{"compound": "InAs5O9", "space_group": "P-3", "method": "G₀W₀@r2SCAN (with r2SCAN's spin-orbit coupling added)", "calculated least direct gap by G0W0 with spin-orbit coupling [eV]": 4.72, "calculated excess of the least direct gap over the band gap by G0W0 with spin-orbit coupling [eV]": 0.00}